Simulation summary

r²SCAN + SOC predicts that Y$_{2}$IrO$_{6}$ (P4$_{2}$/mnm) has a magnetic anisotropy constant of -4.99 MJ/m³ and a magnetic anisotropy energy of -3.8 meV per magnetic atom.
r²SCAN+rVV10 gives Au2Bi3 (P63/mmc) a shear modulus of 9.2 GPa, a Young's modulus of 26.5 GPa, a Poisson ratio of 0.45, a density of 12.6 g/cm³, a hydrostatic bulk modulus of 80.6 GPa and a universal anisotropy index of 1.3.
r2SCAN predicts that CaPdZn (Pnma) has a states at the Fermi level per eV per atom of its element (Ca 3d) of 0.31, a states at the Fermi level per eV per atom of its element (Pd 4d) of 0.11 and a states at the Fermi level per eV per atom of its element (Zn 3d) of 0.005.
r²SCAN+U gives YbFe$_{4}$Cm$_{3}$O$_{12}$ (Pm) an energy above hull of 9 meV/atom, a density of 9.48 g/cm³, a net moment of 6 μB per formula unit and a formation energy with spin-orbit coupling of -2.687 eV/atom.
r2SCAN gives BaRhGe$_{3}$ (I4mm) an absorption of a small sphere in water (400 to 700 nm) of 18 μm²/μm³ and an absorption of a small sphere in water (700 to 1350 nm) of 4.7 μm²/μm³.
r2SCAN predicts that Y$_{2}$Sc$_{3}$Ni$_{2}$ (C2/m) has a states at the Fermi level of 1.05 per eV per atom.
r2SCAN predicts that LiLa(CO$_{3}$)$_{2}$ (C2/c) has a bulk modulus of 97 GPa.
r2SCAN gives Y$_{2}$FeIr$_{2}$ (Immm) a calculated band gap with spin-orbit coupling of 0.00 eV.
r2SCAN gives Ba2Pd6ZnGa (C2/m) a states at the Fermi level of 0.30 per eV per atom.
r²SCAN+U predicts that Ag2CuPtO4 (P2/m) has an electrons per atom (filled shells, Ag 4d) of 9.8, a band centre from the valence band top (filled shells, Ag 4d) of -3.49 eV, an electrons per atom (filled shells, Cu 3d) of 9.2, a band centre from the valence band top (filled shells, Cu 3d) of -4.01 eV, an electrons per atom (filled shells, Pt 5d) of 7.6 and a band centre from the valence band top (filled shells, Pt 5d) of -4.38 eV.
r²SCAN+rVV10 gives RbLiCeCl$_{6}$ (P$\bar{3}$1c) a quadrupole coupling size (Cl) of 6.72 MHz and a highest NQR line (Cl) of 3.55 MHz.
r2SCAN predicts that Ba$_{2}$AlGe$_{2}$ (C2/m) has a calculated band gap of 0.0 eV.
r2SCAN gives Au3InGa2 (P21/m) a colour CIELAB (L*) of 88, a colour CIELAB (a*) of 1, a colour CIELAB (b*) of 0.00 and a colour CIELAB (C*) of 1.
r2SCAN predicts that Ca$_{2}$RhCu (Amm2) has a states at the Fermi level of 0.37 per eV per atom.
HSE06 predicts that La$_{2}$CuScSe$_{5}$ (Cmc2$_{1}$) has a calculated least direct gap of 1.02 eV and a calculated band gap with spin-orbit coupling of 0.86 eV.
r²SCAN+rVV10 gives Y$_{2}$AgTe (Cmcm) a states at the Fermi level of 0.57 per eV per atom.
r²SCAN+rVV10 gives C$_{26}$H$_{46}$O$_{4}$ (P$\bar{1}$) a mean Bader charge (C) of 0.16 e, a mean Bader charge (H) of 0.01 e and a mean Bader charge (O) of -1.15 e.
r2SCAN gives CeCuMgS$_{3}$ (P2$_{1}$/m) an other spins edge below the valence band top of 0.50 eV and an other spins edge above the conduction band bottom of 0.22 eV.
r2SCAN predicts that Fe$_{2}$CrAl (P4mm) has a mean Bader basin volume (Fe) of 15.2 Å³, a mean Bader basin volume (Cr) of 11.5 Å³ and a mean Bader basin volume (Al) of 7.6 Å³.
r2SCAN gives Sc$_{5}$Ge$_{2}$Bi (I4/mcm) an elastic constant (C11) of 146 GPa, an elastic constant (C12) of 26.2 GPa, an elastic constant (C13) of 58.1 GPa, an elastic constant (C33) of 112 GPa, an elastic constant (C44) of 56.9 GPa and an elastic constant (C66) of 41.1 GPa.
r²SCAN shifted to the HSE06 gap predicts that K6U5O15(AsO4)2 (P21/c) has a refractive index at long wavelengths of 1.82, an electronic permittivity of 3.32, a refractive index at 589 nm of 1.86, a birefringence at long wavelengths of 0.078, a birefringence at 589 nm of 0.059 and a Abbe number of 26.
r2SCAN predicts that HfOsAs (P$\bar{6}$2m) has an electrons per atom (filled shells, Hf 5d) of 3.2, a band centre from the Fermi level (filled shells, Hf 5d) of -3.39 eV, an electrons per atom (filled shells, Os 5d) of 7.1, a band centre from the Fermi level (filled shells, Os 5d) of -3.05 eV, an electrons per atom (filled shells, As 4s) of 1.4 and a band centre from the Fermi level (filled shells, As 4s) of -13.26 eV.
r²SCAN+rVV10 gives Li$_{2}$Ge$_{3}$Br$_{8}$ (C2/m) a calculated least direct gap of 2.79 eV.
r2SCAN gives V6CN2 (P42/mnm) a magnetisation of 0.061 T and a spin polarisation at Fermi level of 1 %.